formula  space group  case  method  remark  result
gas-phase dissociative ionization e⁻ + SeCl(OMe) → Se(OMe)⁺ + Cl + 2 e⁻  -  -  B2GP-PLYP-D3(BJ)//ωB97X-D3(BJ)  not checked against measurements  thermochemical threshold E$_{th}$(0 K) 11.22 eV
clean tungsten (110) surface  -  reaction MoCl5 → MoCl5* (between the inhibitors) at a full inhibitor layer of hexanethiol (bound by HexSH → C6H13S* + ½ H2; 6.1 per nm²), less one molecule per cell,, surface cell area 1.48 nm²  r²SCAN+rVV10  not checked against measurements; the inhibitors move aside, over an unknown barrier; the reference layer relaxed to a lower form; the top may be a constrained point on the way into the layer  energy of the transition state with respect to the separated reactants -0.74 eV
c-Si  -  cobalt substitutional, q = +1  DFT-PBEsol  from a small supercell, whose images affect the defect strongly  cobalt–silicon distance for the 4 closest silicon neighbors 2.24 Å
CuAu-I ordered InGaAs$_2$  -  migration of the Sb$_{\mathrm{As}}$–Va$_{\mathrm{As}}$ pair, an ordered alloy, path: the lowest for long-range travel, charge +1  DFT-PBEsol  a rival form or path lies close; not checked against measurements  migration volume ΔV$_m$ = ∂E$_m$/∂P -2.2 Å^3; biaxial strain sensitivity of the activation energy for migration, (001) plane, tension positive 81 meV/%; (∂E$_m$/∂ε)_min over orientations, uniaxial stress along [100] in the tetragonal setting, tension positive -4 meV/%; max. dE_m/dε over orientations (uniaxial stress ∥ [100], tetragonal cell, tensile ε > 0) 79 meV/%
the reaction Ru(dmbd)* + O* → Ru* + CH3C(CH2)C(CH3)CH2O* on Ru(10-15)  -  dmbd: 2,3-dimethylbutadiene  r²SCAN+rVV10//rev-vdW-DF2  this method puts whole depositions too far uphill  ΔE of reaction with adsorbates at infinite separation 1.25 eV
gaseous TiH(NMe2)3  -  -  PBE0-D3(BJ)  -  interatomic distance between the central titanium atom and the hydrogen atom of the ligand 1.736 Å; interatomic distance between the central titanium atom and the nitrogen atom of the ligand 1.880 Å; intrinsic atomic orbital (IAO) charge of the central Ti atom 1.22 e; net atomic charge of the central titanium atom by Bader partitioning 2.03 e
amorphous Ga-Zn oxide (Ga:Zn = 2:1)  -  Zn atom (bonded to 4 O at 1.92 to 2.09 Å), defect-free, quenched sample 1  r²SCAN with semicore states  such values missed their lab check; a learned potential made the glass  nuclear quadrupole coupling constant C_Q of ⁶⁷Zn 25.6 MHz
pair of neutral S and Cs atoms in vacuum  -  lowest potential curve found, separated-atom asymptote set to zero  scalar-relativistic Hartree-Fock  not checked against measurements  E$_{int}$ at R = 0.25 Å 9134.7 eV; E$_{int}$ at R = 0.3 Å 6081.2 eV; E$_{int}$ at R = 0.35 Å 4108.7 eV; E$_{int}$ at R = 0.4 Å 2885.8 eV; E$_{int}$ at R = 0.45 Å 2103.3 eV; E$_{int}$ at R = 0.5 Å 1583.1 eV
gas-phase reaction Co(MeCp)2 + NH3 → Co(MeCp)(NH2) + MeCpH  -  -  transition-state theory on PBE0-D3(BJ)  not checked against measurements; a ground state's spin is unsure; the products need a change of spin; the barrier from the reactants' complex may be much higher  lg(k′/s⁻¹) at 200 °C and 100 Pa coreactant partial pressure, pseudo-first-order -11.3; lg(k′/s⁻¹) at 300 °C and 100 Pa coreactant partial pressure, pseudo-first-order -8.9; lg(k′/s⁻¹) at 400 °C and 100 Pa coreactant partial pressure, pseudo-first-order -7.3
one Xe atom on free-standing monolayer h-BN with a ten-atom hole (two fused rings) whose 8 rim atoms each carry one H  -  the relaxed defect's two sides differ, and one is called the upper  r²SCAN+rVV10  -  zero-point contribution to the permeation TS energy with respect to the isolated gas-phase species 0.010 eV
magnesium-doped TiO$_2$ in the rutile phase (1 Mg replacing Ti, 1 Mg interstitial, 8-f.u. cell)  -  lowest-energy configuration found, relaxed to zero stress, space group P1, parent rutile axes with a ≤ b  DFT-PBEsol  not checked against measurements  lattice parameter a 4.967 Å; b lattice parameter 5.073 Å; lattice constant c 2.871 Å; formula unit volume V$_{fu}$ 35.74 Å^3; largest deviation of α, β or γ from 90° 8.8 deg
additional ruthenium atom in the amorphous Al$_3$O$_3$N matrix  -  in the 0 charge state, mean over the most stable site of each cell  HSE06 on r²SCAN geometries  not checked against measurements; a learned potential made the glass  dissolution energy with respect to a free Ru atom -1.47 eV
amorphous SiO$_2$ with 4.1 OH/nm²  -  reaction O-[C8H11O2Si]* + MoO2Cl2 → O-MoOCl2(O[C8H11O2Si])* at a full inhibitor layer of trimethoxy(phenyl)silane (bound by SiPh(OMe)3 + H* → SiC8H11O2* + CH4O; 2.1 per nm²), surface cell area 1.45 nm²  rev-vdW-DF2//r²SCAN+rVV10  not checked against measurements; one patch of a glass that a learned potential made; the slab has a lower form  energy of the transition state with respect to the separated reactants 0.86 eV; activation energy E$_a$ referenced to the adsorbed state 1.25 eV; reaction energy from the separated reactants to the adsorbed products -0.49 eV
Cl-covered InP(110) at a coverage of 5.4 Cl atoms/nm², starting from the clean surface  -  reaction HCl(g) → Cl(surface) + 1/2 H2(g), 1.47 nm² supercell  rev-vdW-DF2//r²SCAN+rVV10  r2SCAN+rVV10 missed its lab check on metals; a rebuilt layer, which a real surface needn't reach  average reaction energy from zero to this coverage -0.94 eV
Nb$_4$CoP  P4/mcc  crystal structure from r2SCAN  PBEsol + Boltzmann transport with a constant mean free path  not checked against measurements  transverse ordinary magnetoresistance Δρ/ρ$_0$ (three-axis mean, B × mean free path = 100 T·nm) 4.6 %; transverse ordinary magnetoresistance Δρ/ρ$_0$ (three-axis mean, B × mean free path = 1000 T·nm) 100 %; orbital magnetoresistance with field parallel to current (average of three axes, B times mean free path = 100 T nm) 2.2 %; orbital magnetoresistance with field parallel to current (average of three axes, B times mean free path = 1000 T nm) 26 %
gaseous TaF4(NHMe2)  -  name: (dimethylamine)tetrafluorotantalum  ωB97M-V//ωB97X-D3(BJ)  not checked against measurements  adiabatic EA (anion relaxes to weakly associated fragments) 1.03 eV
amorphous InGaZnO_x (In/Ga/Zn molar ratio 1/1/4)  -  O atom (bonded to 1 In and 3 Zn; 3.35 Å from the defect) at interstitial H (charge -1; as a hydroxyl; nearest metals Zn at 2.2 Å, Zn at 2.7 Å, In at 2.7 Å, Zn at 2.7 Å and Zn at 2.8 Å)  DFT-r2SCAN  such values missed their lab check; a learned potential made the glass; it may ionize in a larger cell; metals trap two of the electrons, and in HSE06 such forms are almost never as stable as charge +1  ¹⁷O NMR quadrupolar coupling parameter C_Q -1.96 MHz; quadrupole asymmetry parameter η 0.47
H-transfer step HCOOH(ad) + hfac(ad) → HCOO(ad) + hfacH(ad) on the (211) facet of Rh  -  Hhfac: hexafluoroacetylacetone (enol), hfac: hexafluoroacetylacetonate  r²SCAN+rVV10//rev-vdW-DF2  not checked against measurements; the slab's lower magnetic state isn't used  ΔE of reaction with adsorbates at infinite separation -0.71 eV
amorphous HfO$_2$ with 6.7 OH/nm²  -  reaction HfCp2Cl2 → HfC10H10Cl* + Cl* (HfCp2Cl2 = dichlorobis(cyclopentadienyl)hafnium), surface cell area 1.19 nm²  ωB97M-V//r²SCAN+rVV10  r2SCAN+rVV10 missed its lab check on barriers; one patch of a glass that a learned potential made; the saddle covers only part of the step  activation energy E$_a$ referenced to the adsorbed state 1.22 eV; energy of the transition state with respect to the separated reactants -0.30 eV
bare TiN(100)  -  intact adsorbed OH, coverage 0.86 per nm²  r²SCAN on r²SCAN+rVV10 geometries  -  work function (WF) of the surface with the adsorbed species 2.96 eV
Co_ad on free-standing ML 2H-WS$_2$  -  -  r²SCAN+rVV10  not checked against measurements  E$_f$ (q = 0) vs. hcp Co 2.75 eV
clean copper (111) surface  -  full inhibitor layer of octylphosphonic acid (bound by OctPO3H2 → PC8H18O3* + ½ H2), 5.4 molecules per nm² in a 1.48 nm² surface cell  rev-vdW-DF2//r²SCAN+rVV10  r2SCAN+rVV10 missed its lab check on layers' densities and losses  mean energy of reaction per molecule -1.62 eV; reaction energy of re-inserting the least stable molecule into the layer -1.33 eV
β-Si$_3$N$_4$  -  oxygen on the nitrogen site, N 2c site on the threefold axis, -1 charge state, free-carrier scattering neglected, defect concentration 1 × 10²⁰ cm⁻³, directionally averaged  r²SCAN + T-matrix and Boltzmann transport  this method missed its lab check on dopants that give free carriers; the defect's scattering is probably a little low; this method makes the pure crystal's conductivity far too high  κ$_{lat}$(200 K) 173 W/(m·K); κ$_{lat}$(400 K) 85.4 W/(m·K); κ$_{lat}$(600 K) 58.2 W/(m·K)
pair of neutral Ag and Hg atoms in vacuum  -  lowest-energy electronic solution found, classical scattering integral over the repulsive part of the pair potential, Hg impact on Ag at rest, energy as E$_{lab}$  scalar-relativistic r²SCAN  not checked against measurements  nuclear stopping cross-section ε$_n$ at an incident energy of 286 eV 749 eV Å²; nuclear stopping cross-section ε$_n$ at an incident energy of 858 eV 1460 eV Å²; nuclear stopping cross-section ε$_n$ at an incident energy of 2860 eV 2790 eV Å²; nuclear stopping cross-section ε$_n$ at an incident energy of 8579 eV 4720 eV Å²
4H-SiC  -  phosphorus on the silicon site next to the oxygen interstitial, 4H polytype, charge +1, C1 symmetry, atom: the defect's P, with 4 C as neighbours  DFT-r2SCAN  the defect has a further local mode, which wasn't calculated  on-site IFC along the stiffest principal axis (rest of the lattice fixed) 36.3 eV/Å²; middle eigenvalue of the on-site force-constant matrix with all other atoms held fixed 32.8 eV/Å²; on-site force constant along the softest direction (all other atoms fixed) 30.0 eV/Å²
SiO$_2$/Si(001)  -  Si dangling bond (backed by three Si, a centre of the Pb family) near the interface, 0.9 Å into the Si from interface 1, total charge +1, reaction: Si-H + H on an anion → bare Si + H2  DFT-HSE06  one path at one site in one model; the H2 is bound to the site; may include a change elsewhere in the stack; the reactants have a lower arrangement; this method missed its lab check  energy barrier from the initial state to the transition state 0.98 eV; reaction energy 0.50 eV
the reaction Cu(hfac)(vtms)* → Cu(hfac)* + vtms* on Al-terminated θ-CuAl2(001)  -  hfac: hexafluoroacetylacetonate, vtms: vinyltrimethylsilane, SiC5H12  r²SCAN+rVV10//rev-vdW-DF2  the same calculation in rev-vdW-DF2 missed its lab check; it probably has a faster way to split; only an estimate, as no saddle converged  activation energy (E$_a$) relative to the adsorbed reactant state 1.08 eV; saddle-point energy with respect to the gaseous reactant -2.47 eV
a-InGaZnO$_4$  -  Zn atom (bonded to 5 O at 1.95 to 2.18 Å), sample 4, generated by quenching, no defect introduced  r²SCAN with semicore states  such values missed their lab check; a learned potential made the glass  nuclear quadrupole coupling constant C_Q of ⁶⁷Zn -17.4 MHz
pseudomorphic Al0.25Ga0.75As on GaAs(001)  -  model's 40 As atoms bonded to three Ga and one Al in the Al0.25Ga0.75As in a stack  PBEsol on HSE06 geometries  atoms' shifts narrowly missed their lab check; one small model of the interface; the alloy is an ordered stand-in; includes this model's interface dipole  average initial-state arsenic 3d core-level binding energy shift with respect to the mean line position within the GaAs -0.09 eV; lowest value of the initial-state As 3d core-level shift (CLS) with the mean line inside the GaAs set to zero -0.09 eV; maximum initial-state chemical shift of the As 3d binding energy from its average inside the GaAs -0.09 eV
amorphous In-Ga-Zn oxide (In:Ga:Zn = 3:1:1)  -  O atom (bonded to 4 In; 3.80 Å from the defect) at interstitial H (charge -1; as a hydroxyl; nearest metals In at 2.4 Å, In at 2.5 Å, In at 2.9 Å, Ga at 2.9 Å and Ga at 3.3 Å)  HSE06 on r²SCAN geometries  such values missed their lab check; a learned potential made the glass; metals trap two of the electrons, and in HSE06 such forms are almost never as stable as charge +1  ¹⁷O NMR quadrupolar coupling parameter C_Q -2.27 MHz
a-AlOF  -  ligand transfer F* + AlCl(CH3)2 → CH3* + AlFCl(CH3), which hands CH3 to a top Al atom (originally bonded to 4 F and 2 O), 1.39 nm² supercell  ωB97M-V//r²SCAN+rVV10  r2SCAN+rVV10 missed its lab check on barriers; a higher saddle may lie on the way; a lower path may exist; one site of one small amorphous model; other bonds change too; the barrier may be largely the molecule's release from another site; the starting site has a lower form  activation energy E$_a$, referenced to the adsorbed state 1.99 eV
gaseous InF3(NCMe)  -  name: (acetonitrile)trifluoroindium  ωB97M-V//ωB97X-D3(BJ)  -  cation relaxation energy (E$_{relaxed}$ − E$_{neutral}$ geometry) -1.24 eV; E$_{anion}$(relaxed, weakly bound fragments) − E$_{anion}$(neutral geometry) -1.91 eV